r²SCAN+rVV10 gives the clean TiC(100) surface with an adsorbed Bi_5 cluster (lowest heaped or upright form) a smallest Bi-Bi separation within the cluster of 2.99 Å, a nearest-neighbour distance to surface C of 2.27 Å, a qB(cluster) of 0.70 e, a net spin magnetization of the cluster by Hirshfeld partitioning of 0.0 Bohr magnetons and an adhesion energy relative to the free cluster frozen in its supported geometry (positive = bound) of 6.22 eV.
r²SCAN+rVV10 predicts that a 6-atom Bi cluster on Al(111) (lowest flat-lying form) has a smallest Bi-Bi separation within the cluster of 3.10 Å, a nearest-neighbour distance to surface Al of 2.80 Å, a net spin magnetization of the cluster by Hirshfeld partitioning of 0.0 Bohr magnetons and an adhesion energy relative to the free cluster frozen in its supported geometry (positive = bound) of 9.58 eV.
r²SCAN+rVV10 predicts that a cluster of 3 bismuth atoms on an octahedrally coordinated (1T) PtSe2 monolayer (lowest heaped or upright form) has a smallest Bi-Bi separation within the cluster of 2.84 Å, a nearest-neighbour distance to surface Se of 2.71 Å, a qB(cluster) of 0.47 e, a net spin magnetization of the cluster by Hirshfeld partitioning of 0.4 Bohr magnetons and an adhesion energy relative to the free cluster frozen in its supported geometry (positive = bound) of 1.19 eV.
r²SCAN+rVV10 predicts that the clean MgO(100) surface with an adsorbed Bi_5 cluster (lowest flat-lying form) (remark: the flat form isn't level) has a smallest Bi-Bi separation within the cluster of 2.85 Å, a nearest-neighbour distance to surface O of 2.63 Å, a qB(cluster) of -0.16 e, a net spin magnetization of the cluster by Hirshfeld partitioning of 0.7 Bohr magnetons and an adhesion energy relative to the free cluster frozen in its supported geometry (positive = bound) of 1.49 eV.
r²SCAN+rVV10 gives the clean GaAs(110) surface with an adsorbed Bi_3 cluster (lowest flat-lying form) a smallest Bi-Bi separation within the cluster of 3.01 Å, a nearest-neighbour distance to surface As of 2.71 Å, a qB(cluster) of 0.31 e, a net spin magnetization of the cluster by Hirshfeld partitioning of 0.9 Bohr magnetons and an adhesion energy relative to the free cluster frozen in its supported geometry (positive = bound) of 3.58 eV.